{"formula": "FeGa2Te5", "sg": "#51", "xc": "r2SCAN+rVV10", "largest atomic magnetic moment [μB]": 3.37, "net magnetization [T]": 0.00, "magnitude of the spin polarization at the Fermi level [%]": 0.00, "energetic preference for ferromagnetism over the lowest-lying alternative ordering [meV per magnetic atom]": -47}
{"formula": "SrMoSiO6", "sg": "#1", "xc": "r²SCAN", "heat of formation [eV per atom]": -2.80}
{"formula": "La3ScGe3", "sg": "#64", "xc": "r²SCAN", "DOS(E_F) [per eV per atom]": 0.38}
{"formula": "Ca3ZnCoO6", "sg": "R-3c", "xc": "r2SCAN+U", "ρ [g/cm³]": 4.53, "decomposition energy (negative if stable) [meV atom⁻¹]": 3}